Calculated properties

PBE+D3(BJ) gives Sb substituting for S (site 4 of 5) in W2Mo2S5Se3 (P3m1) (1 in 15) a substitution energy of 2.75 eV. PBE gives Hf substituting for K in KIn4 (I4/mmm) (1 in 5) a substitution energy of 2.19 eV. PET-OMat-S (machine-learned potential) gives the point defect Ga_Si in Sn3SiGe4 (P-43m, no. 215) (site fraction 1/4) a substitution energy of -0.32 eV. LDA gives Ge substituting for Sb in Cu2Sb (P4/nmm) (1 in 8) (remark: doubtful: it includes the strain energy of another functional's geometry) a substitution energy of 0.20 eV. PBEsol gives Ga substituting for Sn in SnSi2Ge3 (P3m1) (1 in 4) a substitution energy of -0.06 eV. PBEsol predicts that Ge substituting for Ga (next to 4 Sb) in Ga2AlAsSb2 (P21) (1 in 8) (remark: doubtful) has a substitution energy of 0.79 eV. SevenNet-0+D3(BJ) (machine-learned potential) predicts that the point defect N_Se (site 4 of 4) in Hf2ZrS2Se4 (Cm, no. 8) (site fraction 1/12) has a substitution energy of 0.53 eV. vdW-DF2 gives the point defect C_P (site 1 of 2) in BP (P3m1, no. 156) (site fraction 1/18) (remark: doubtful: it includes the strain energy of another functional's geometry) a substitution energy of 1.08 eV.